Calculations on MnFeB3 (Cmcm) with HSE06 (remark: doubtful: it includes the strain energy of another functional's geometry) yield a formation energy of -0.07 eV/atom.
With MACE-MPA-0 (machine-learned potential), we obtain for Hf3Co4Si4 (Immm) a formation energy of -0.81 eV/atom.
Calculations on Ta5TiC5Si (Cm) with OFR2 (remark: doubtful: it includes the strain energy of another functional's geometry) yield a formation energy of -0.60 eV/atom.
With GGA-PBEsol, we obtain for TiRh8 (I4/mmm) a formation energy of -0.25 eV/atom.
With SCAN+rVV10, we obtain for a 2D sheet of WMoS2Te2 (P2/m) (1 layer) (remark: doubtful: it includes the strain energy of another functional's geometry) a formation energy of -0.42 eV/atom.
With HSE06, we obtain for Rh2PtIn (I4/mmm) (remark: doubtful: it includes the strain energy of another functional's geometry) a formation energy of -0.32 eV/atom.
With PET-MAD-S 1.6 (machine-learned potential), we obtain for Sn4PSe3 (I4/mmm) a formation energy of -0.29 eV/atom.
With HSE06, we obtain for MgInGa4O8 (F-43m) (remark: doubtful: it includes the strain energy of another functional's geometry) a formation energy of -1.92 eV/atom.
With GGA-PBEsol, we obtain for MgCdZn2Te4 (R3m) a formation energy of -0.48 eV/atom.
With SCAN+rVV10, we obtain for Ti4Ru5Si (P4/mmm) (remark: doubtful: it includes the strain energy of another functional's geometry) a formation energy of -0.91 eV/atom.
Calculations on La6Ni4N6Sb3P (Amm2) with GGA-PBEsol yield a formation energy of -0.97 eV/atom.
Calculations on Ba4Zn2As2BiSb (Pm) with N12 (remark: doubtful: it includes the strain energy of another functional's geometry) yield a formation energy of -0.71 eV/atom.
Calculations on TiWNi2Si2 (P2_1/m) with LDA (remark: doubtful: it includes the strain energy of another functional's geometry) yield a formation energy of -0.68 eV/atom.
With LDA, we obtain for Ni6Au2Sn4BiSb (P1) (remark: doubtful: it includes the strain energy of another functional's geometry) a formation energy of -0.04 eV/atom.
With LAK, we obtain for Sr2AlGeBi (P2_1/m) (remark: doubtful: it includes the strain energy of another functional's geometry) a formation energy of -0.54 eV/atom.
Calculations on Ag2HgI4 (I-42m) with r²SCAN yield a formation energy of -0.47 eV/atom.